Calculated properties

Task: estimate the r2SCAN result for U2Ti3Si4 (space group P21/c) (remark: the magnetic order is undecided).
Answer: magnetic moment 0.05 μB per atom